Simulation summary

Nb2SrO4 (Pbcm, #57), start: HSE06 / G0W0@HSE06 (with r²SCAN's spin-orbit coupling added) / minimum direct G0W0 band gap with spin-orbit coupling (HSE06 starting point) 2.41 eV / excess of the smallest direct quasiparticle bandgap over the fundamental one in one-shot GW from HSE06, with spin–orbit interaction 0.32 eV